Simulation summary

Formula, Symmetry, Method, Remark, Formation energy from the elements [eV atom⁻¹]
TaTiC, R3m, GGA-PBEsol, -, -0.6
Ba2La2S5, Ima2, PET-OMAD-S (machine-learned potential), -, -2.0
Cs3NaO8, C2/m, LDA, doubtful: it includes the strain energy of another functional's geometry, -1.2
Y5ScRh3Pd3, Imm2, MACE-MPA-0 (machine-learned potential), -, -0.9
PbGe2SSe2, Imm2, r²SCAN, -, -0.3
MgNb2B6, P6/mmm, TPSS, -, -0.6
Cs2KRhF6, Fm-3m, LDA, -, -2.6
TiPtSn, P6_3/mmc, PET-MAD-S 1.6 (machine-learned potential), -, -0.7
Ti3TaMg2C2, P3m1, r²SCAN, -, -0.5
SnZnSe2, P4/mmm, r²SCAN, -, -0.4
Ca3CrO6, R3, r²SCAN, -, -2.6
Ti5In, Cmmm, WC, doubtful: it includes the strain energy of another functional's geometry, -0.1